At the PBEsol level, tetragonal PbSi₄C₅ in I4̄m2, no. 119 shows a density of 5.421 g/cm³, an average nearest-neighbor distance of 1.932 Å, an a-axis lattice constant of 3.191 Å, a c of 22.85 Å and an average distance from the Pb site to its 4 nearest neighbors of 2.205 Å.